First-principles data

1. Ti3MoCN3 (space group Amm2), W substitutional on Mo, substitution level 1/4: r2SCAN near-Fermi-level density of states (DOS, window half-width ≈ 0.4 eV) 0.335 states/eV per atom
2. chalcopyrite-type ZnSiP2(1 1 0) surface, 7.6 Å thick: r2SCAN electron affinity (EA) 4.61 eV
3. NbW2MoSe8 (space group Pmm2), neutral Nb self-interstitial, cell size N_atoms = 24: GFN1-xTB (tight binding) near-Fermi-level density of states (DOS, window half-width ≈ 0.4 eV) 0.521 states/eV per atom
4. Ga8As7S (space group Cm), small pair separation: PBE (remark: doubtful: it includes the strain energy of another functional's geometry) pair interaction energy E_int (negative values indicate attraction) 0.042 eV
5. CsSrBrCl2 (space group P4mm): HSE06 (remark: doubtful: it includes the strain energy of another functional's geometry) energy of mixing ΔE_mix (reference states: CsSrCl3 and CsSrBr3, both in space group Cm) -2.880 meV atom⁻¹
6. Al(0 0 1) surface, 8.0 Å thick: PBEsol mean NN distance 2.838 angstrom, slab thickness between the outermost nuclei 6.203 angstrom, shortest interatomic distance 2.838 angstrom
7. In2GaPAs2 (space group P3m1), neutral P-site vacancy, cell size N_atoms = 24: PBE (remark: doubtful) net magnetic moment of the simulation cell (spin only) 0.311 μB, maximum spin magnetic moment on a single atom 0.027 μB
8. Ni2Cu3Al5(1 1 0) surface (space group P4/mmm), 6.2 Å thick: SevenNet-0 (machine-learned potential) surface formation energy 1.04 J/m^2
9. WVS2Se2 (space group P3m1), Bi substitutional on W, substitution level 1/4: optB88-vdW near-Fermi-level density of states (DOS, window half-width ≈ 0.4 eV) 0.523 states/eV per atom, spin polarization near the Fermi level -15.49 %, net magnetic moment of the simulation cell (spin only) 2.51 μB, maximum spin magnetic moment on a single atom 0.663 μB
10. BiSb3Se2Te4 (space group Pm): rev-vdW-DF2 (remark: doubtful: the gap is so narrow that the bands may be inverted) average electron effective mass 0.12 m0
11. ordered Sn0.5Si0.5C (space group P3m1), neutral C-site vacancy (next to 3 Si and 1 Sn), cell size N_atoms = 36: PBEsol average outward movement of the atoms coordinating the defect site 0.004 angstrom, displacement d_max of the most displaced host atom 0.453 angstrom
12. ordered AgSbTe1.5Se0.5 (space group I4/mmm): r2SCAN formation enthalpy -0.06 eV atom⁻¹